Calculated properties

## ZrO₂ in the polar orthorhombic Pca2_1 structure with Sr replacing 3.12% of the cations and O vacancies on 1.56% (compensating) and 3.12% (uncompensated) of the O sites, σ = 0, single SQS configuration, Zr₃₁SrO₆₁
r2SCAN+rVV10 results
Q_Bader(Sr), mean: 1.59 e
Q_Bader(Zr), mean: 2.60 e
Q_Bader(O), mean: -1.35 e